DFT results

Formula; Case; Theory; Remark; Solute binding energy relative to a substitutional site in bulk Ru, negative if bound [eV]
Cu at the (10-12)[1-210] symmetric tilt grain boundary in hcp Ru; substituting for Ru 1.9 Å from the boundary plane, one solute atom per 0.69 nm²; DFT-r2SCAN; this method missed its lab check; -0.27